LDA run on TaRu (P4/mmm) finished: average DOS within approximately ±0.2 eV of the Fermi level = 0.998 states/eV per atom, ⟨vF⟩ = 5.032 10⁵ m/s